aqueous reaction SiF3-NHSi(OH)3 + F⁻ (Si–N cleavage, SiN_x cluster model), 3 further explicit waters, etchant at 1 mol/L, associative path
functional: ωB97M-V/SMD//B3LYP-D4
remark: this method missed its lab check; ωB97M-V's Si-N barriers are far below those from measured etch rates
gas-phase electronic contribution to ΔG‡ at 25 °C: 24.2 kJ mol⁻¹
solvation part of ΔG_act (continuum model, T = 25 °C): 23.9 kJ mol⁻¹
zero-point correction to the Gibbs free energy barrier at 25 °C: -5.4 kJ mol⁻¹
thermal enthalpy part of the Gibbs energy barrier at 25 °C: -7.5 kJ mol⁻¹
entropic contribution (−TΔS‡) to the Gibbs free energy of activation at 25 °C: 16.2 kJ mol⁻¹